Within PET-OMat-S (machine-learned potential), HfTa2NbN4 (P3m1) is found to have a K0 of 323 GPa. The neutral V_Ta defect (site 1 of 3) in Ta6NbWC8 (Immm) (32-atom cell, from the pure elements) was studied in PBEsol (remark: doubtful), where its E_form equals 4.21 eV. Within SevenNet-0 (machine-learned potential), the neutral Al_Mn defect (next to 6 Mn) in Hf2NbMn8Al (P3m1) (36-atom cell, from the pure elements) is found to have an E_form of -0.25 eV. Within SG4, the (0001) surface of LaYO3 (R-3) (10.2 Å film) is found to have a computed Eg of 1.95 eV. Within r²SCAN+rVV10, ordered Mg2.5Zn0.5Ag2 (P4/mmm) is found to have a formation energy per atom of -0.17 eV/atom. Within MS0, the neutral V_Te defect (site 1 of 3) in Sb2STe2 (P-1) (30-atom cell, from the pure elements) (remark: doubtful: it includes the strain energy of another functional's geometry) is found to have an E_form of 1.21 eV. Within LDA, the Re_Hf defect in tetragonal HfO2 (1 in 16) (remark: doubtful: it includes the strain energy of another functional's geometry) is found to have a substitution energy of 8.62 eV. WRh2 (Pnma) was studied in r2SCAN, where its lattice parameter along the a axis equals 4.776 Å, its lattice constant b equals 4.354 Å, its c lattice constant equals 8.275 Å, its density ρ equals 15.04 g/cm³, its nearest-neighbor distance averaged over all atoms equals 2.669 Å and its smallest interatomic separation equals 2.661 Å. Within PBEsol, TaW5Au2 (P-4m2) is found to have a density of electronic states g(E) within roughly 0.4 eV on either side of the Fermi level of 0.800 states/eV per atom. Within SevenNet-0 (machine-learned potential), the neutral Al_Fe defect (site 1 of 2) in UFe8Al4 (C2/m) (26-atom cell, from the pure elements) is found to have an E_form of -0.17 eV. the (11-20) VMoN2 surface (P-6m2) (8.4 Å film) was studied in r2SCAN, where its density of electronic states g(E) within roughly 0.2 eV on either side of the Fermi level equals 0.415 states/eV per atom. Within PET-MAD-S 1.6 (machine-learned potential), Ti4C2SbP (P-6m2) is found to have a shear modulus (VRH average) of 97.77 GPa, a Young's modulus (Voigt–Reuss–Hill average) of 240.0 GPa, a single-crystal elastic constant C11 of 253.8 GPa, a single-crystal elastic constant C12 of 82.42 GPa, a single-crystal elastic constant C13 of 81.52 GPa and a single-crystal elastic constant C33 of 330.7 GPa.